{"compound": "aluminum nitride (10-10) [P63mc]/Ba2HfS4(001) [I4/mmm] interface", "method": "r2SCAN+rVV10 with HSE06 band edges", "E_v(film) - E_v(substrate) [eV]": -0.00393, "E_c(film) - E_c(substrate) [eV]": 4.02}
{"compound": "sodium bifluoride (11-20) [R-3m]/titanium dioxide (100) [P42/mnm] interface", "method": "r2SCAN+rVV10 with HSE06 band edges", "E_v(film) - E_v(substrate) [eV]": -3.53, "E_c(film) - E_c(substrate) [eV]": 2.51}
{"compound": "NdPdBi(110) [F-43m]/tin dioxide (110) [P42/mnm] interface", "method": "r2SCAN+rVV10 with HSE06 band edges", "remark": "4f levels left out", "E_v(film) - E_v(substrate) [eV]": 3.61, "E_c(film) - E_c(substrate) [eV]": 0.967}
{"compound": "R-3m RbLaO2(0001) on P63/mmc MoTe2(0001)", "method": "r2SCAN+rVV10 with HSE06 band edges", "E_v(film) - E_v(substrate) [eV]": 0.140, "E_c(film) - E_c(substrate) [eV]": 3.68}